Simulation summary

* ordered In₀.₁₂₅Ga₀.₃₇₅Al₀.₅P (R3m), Va_{P} (q = 0) center (site 8 of 8), 48 atoms/cell: DFT-LDA (remark: doubtful) calculated widest band gap in the vicinity of the Fermi level 0.765 eV